Calculated properties

compound & space group & method & result \\
\hline
Ba$_{2}$Gd$_{2}$Co$_{4}$O$_{11}$ & P2/m & r2SCAN+U & number of 3d electrons per cobalt atom in filled states 7.0; band center ε_3d − E$_{F}$ of occupied Co states -4.47 eV; number of 2p electrons per oxygen atom in filled states 5.1; band center ε_2p − E$_{F}$ of occupied O states -3.29 eV \\
SrRuAgP & P4/nmm & r²SCAN & real part ε$_{1}$ of the complex permittivity for 633 nm light -2.8; imaginary part of the dielectric function at 633 nm 13 \\
ScMgZrAl & F-43m & r²SCAN & imaginary part of the dielectric constant due to interband transitions at 3 eV 14; imaginary part of the dielectric constant due to interband transitions at 5 eV 3.4 \\
HfZnAl$_{4}$ & Cmmm & r²SCAN & 400–700 nm absorption cross section per volume of a sphere in water in the small-particle limit 7.7 μm²/μm³; 700–1350 nm absorption cross section per volume of a sphere in water in the small-particle limit 3.1 μm²/μm³ \\
SrSnSe$_{3}$ & P2$_{1}$/c & r2SCAN+rVV10 & volume 28.2 Å3/atom \\
HfRuIrGa & F-43m & r²SCAN & number of 4s electrons per gallium atom in filled states 1.1; band center ε_4s − E$_{F}$ of occupied Ga states -8.06 eV; number of 4p electrons per gallium atom in filled states 2.3; band center ε_4p − E$_{F}$ of occupied Ga states -4.50 eV \\
V$_{2}$O$_{3}$F$_{3}$ & C2 & r2SCAN+U & volume 12.1 Å3/atom \\
Ba$_{5}$SiBi$_{2}$ & Pnma & r2SCAN+rVV10 & NN Ba–Si separation 3.23 Å; NN Ba–Bi separation 3.60 Å \\
RbLi2AcBr6 & R-3 & r2SCAN+rVV10 & energy separation ΔE to the next valence band 0.00 eV \\
Ca$_{3}$In$_{2}$Ge$_{4}$ & C2/m & r²SCAN & real part ε$_{1}$ of the complex permittivity for 633 nm light 9.2; imaginary part of the dielectric function at 633 nm 26 \\
Sc$_{4}$Ir$_{5}$Zn & P4/mmm & r²SCAN & 400–700 nm absorption cross section per volume of a sphere in water in the small-particle limit 20 μm²/μm³; 700–1350 nm absorption cross section per volume of a sphere in water in the small-particle limit 4.4 μm²/μm³ \\
B$_{4}$TeO$_{8}$ & C2/c & r²SCAN & electron DOS mass m$_{de}$ 12 mₑ; effective density of states in the conduction band at 300 K 1e+21 cm⁻³; energy offset of the second conduction band from the first 0.00 eV; hole effective mass m$_{h}$* 2.6 mₑ; hole DOS effective mass 4.5 mₑ; effective valence band density of states (300 K) 2.4e+20 cm⁻³ \\
MoCrRh$_{6}$ & P4/mmm & r²SCAN & magnetization 0.24 T; spin polarization at E$_{F}$ 36 % \\
MgPSe$_{2}$S & C2/m & r2SCAN+rVV10 & in-plane effective electron mass m*$_{e}$,∥ 0.47 mₑ; electron DOS mass m$_{de}$ 2.0 mₑ; effective density of states in the conduction band at 300 K 7.3e+19 cm⁻³; energy offset of the second conduction band from the first 0.00 eV; hole effective mass m$_{h}$* 0.97 mₑ; in-plane hole effective mass 0.75 mₑ \\
SrAl$_{3}$ & P6$_{3}$/mmc & r²SCAN & imaginary part of the dielectric constant due to interband transitions at 3 eV 12; imaginary part of the dielectric constant due to interband transitions at 5 eV 4.5 \\
NaAlP2S6 & Fdd2 & r²SCAN & stiffness coefficient c$_{44}$ 21.3 GPa; stiffness coefficient c$_{55}$ 7.1 GPa; stiffness coefficient c$_{66}$ 17.6 GPa \\
Rb3Pb2PaS6 & C2/m & r2SCAN+rVV10 & effective hole mass parallel to a 0.64 mₑ; b-axis hole effective mass 0.71 mₑ; hole effective mass m$_{h}$* normal to the (001) plane 36 mₑ \\
Ra2CrF6 & Cmce & r2SCAN+U shifted to the HSE06 gap & n$_{∞}$ 1.61; ε$_{∞}$ 2.59; RI at 589 nm 1.63; static electronic birefringence 0.025; birefringence Δn at 589 nm 0.038; Abbe coefficient 41 \\
Y$_{2}$Rh$_{5}$InAl$_{2}$ & P4/mbm & r²SCAN & real part ε$_{1}$ of the complex permittivity for 633 nm light -5.0; imaginary part of the dielectric function at 633 nm 19 \\
FrH & Pm-3m & r2SCAN+rVV10 & electron DOS mass m$_{de}$ 0.64 mₑ; effective density of states in the conduction band at 300 K 1.3e+19 cm⁻³; energy offset of the second conduction band from the first 2.01 eV; hole effective mass m$_{h}$* 0.69 mₑ; hole DOS effective mass 1.5 mₑ; effective valence band density of states (300 K) 4.7e+19 cm⁻³ \\
ordered Ba$_{2}$AuAs$_{0.5}$P$_{0.5}$ & P2/m & r2SCAN+SOC & spin splitting of the valence band 0.00 meV; linear-in-k valence-band spin-splitting parameter 0.00 eV Å; conduction-electron spin splitting 0.00 meV; CB spin-splitting coefficient α 0.00 eV Å \\
Ra2NiCoS4 & P4mm & r²SCAN & mean atoms-in-molecules (AIM) charge on Ra 1.52 e; mean atoms-in-molecules (AIM) charge on Ni 0.74 e; mean atoms-in-molecules (AIM) charge on Co 0.88 e; mean atoms-in-molecules (AIM) charge on S -1.17 e \\
CaZrTi$_{2}$O$_{7}$ & C2 & r2SCAN shifted to the HSE06 gap & E$_{onset}$ (direct absorption, α = 1/μm) 5.56 eV; calculated onset energy in excess of the band gap E$_{g}$ 0.13 eV; E$_{onset}$ (direct absorption, α = 10/μm) 5.63 eV; absorption coefficient at 589 nm from direct transitions 0.00 per μm; ideal solar conversion efficiency of a 0.5 micron thick PV cell without phonon-assisted absorption 0.0 % \\
Rb2BaNb2O7 & C2/m & r2SCAN shifted to the HSE06 gap & n$_{∞}$ 2.04; ε$_{∞}$ 4.17; RI at 589 nm 2.10; static electronic birefringence 0.073; birefringence Δn at 589 nm 0.076; Abbe coefficient 24 \\